DFT results

DFT (LDA) predicts that a tetragonal CrAl4(101) slab (#87) (thickness t = 12.1 Å) has a net magnetization of 0.1 μB per atom.
DFT-r2SCAN gives monoclinic In6Ga4As5P3Sb2 (#8) an E_f of -0.3 eV per atom.
DFT-r2SCAN gives the (10-11) surface of Mg8Ag6Sn (R-3) (12.8 Å film) a density of states within about 0.2 eV of the Fermi energy of 0.391 states/eV per atom.
r²SCAN+D3(BJ)-ATM gives a Hg atom occupying an Al lattice site (Hg_{Al}) in monoclinic Ga2AlAsSe3 (#8) (1 out of 6) (remark: doubtful) a total magnetization of the cell of 0.250 Bohr magnetons and a highest spin magnetic moment among all atomic sites of 0.049 Bohr magnetons.